DFT results

r2SCAN+rVV10 run on orthorhombic Au4Ba3Sb4 (Immm) finished: energy of formation = -0.80 eV per atom
G0W0 with spin-orbit coupling run on Ag2ZnSnTe4 (I-4) finished: calculated band gap = 0.69 eV
DFT-r2SCAN run on hexagonal AgAl2AuO4 (P-6m2) finished: electrons' distance to the next band at their edge = 1.79 eV, holes' least distance to the next band, among the states near their edge = 1.31 eV, hole mass in the lightest direction = 0.50 mₑ, hole mass in the heaviest direction = 10.62 mₑ, distance from the holes' edge to the other spin's = 0.00 eV, holes' distance to the next band at their edge = 1.39 eV
RPBE run on rhombohedral SiTeY2(10-14) surface (R-3m) finished: adsorption energy of O by RPBE = -1.25 eV, adsorption energy of S by RPBE = -1.72 eV, adsorption energy of O less that of S by RPBE = 0.471 eV
DFT-PBEsol run on orthorhombic La3Ni4Si4(015) surface (Immm), spin-restricted (remark: perhaps lowered by a distortion) finished: surface energy = 1.32 J/m²
DFT-r2SCAN run on Sc5Ni2Bi (I4/mcm) finished: density = 5.53 g/cm³, energy above competing phases = 18 meV/atom, cohesive energy = 4.44 eV/atom, states at Fermi level = 0.88 per eV per atom
DFT-HSE06 run on orthorhombic InS3Sb (Cmc21) finished: calculated band gap = 1.09 eV
r2SCAN+rVV10 run on tetragonal Ca2Eu2Mg2N (I41/amd), neutral nitrogen vacancy (V_N) finished: change of the net moment by a vacancy = 1.18 μB